First-principles data

## PbAl2HfO6 in Imm2, -1% biaxial strain in the (010) plane
MACE-MPA-0 (machine-learned potential) results
E(ε) − E(0): 2.027 meV per atom
mean in-plane stress σ∥ (positive = tensile): -2.981 GPa

## ordered Sn0.25Ge0.75 in P-6m2, (0001) biaxial strain, ε = +2%
r2SCAN meta-GGA results
E(ε) − E(0): 8.176 meV per atom
mean in-plane stress σ∥ (positive = tensile): 2.678 GPa

## Mn2FeCo in P4/mmm, -2% uniaxial strain along [001]
SCAN results
remark: doubtful: it includes the strain energy of another functional's geometry
E(ε) − E(0): 5.371 meV per atom

## yttrium oxyorthogermanate (Y2GeO5) in C2/c, (001) biaxial strain, ε = -1.6%
PET-OMAD-S (machine-learned potential) results
E(ε) − E(0): 4.627 meV per atom
mean in-plane stress σ∥ (positive = tensile): -3.384 GPa

## elemental silicon-XII, (0001) biaxial strain, ε = -1%
PET-MAD-S 1.6 (machine-learned potential) results
E(ε) − E(0): 2.414 meV per atom
mean in-plane stress σ∥ (positive = tensile): -2.099 GPa

## C40 vanadium disilicide, ε_[11-20] = -1.5%, uniaxial
PET-OMat-S (machine-learned potential) results
E(ε) − E(0): 2.882 meV per atom
applied uniaxial stress (σ > 0 for tension): -4.996 GPa

## HfTiSi2O8 in Pm, -2% biaxial strain in the (001) plane
GGA-PBE results
E(ε) − E(0): 9.301 meV per atom
mean in-plane stress σ∥ (positive = tensile): -7.433 GPa

## FeCo7 in P-6m2, +1.6% biaxial strain in the (0001) plane
SevenNet-l3i5 (machine-learned potential) results
E(ε) − E(0): 4.969 meV per atom
mean in-plane stress σ∥ (positive = tensile): 4.763 GPa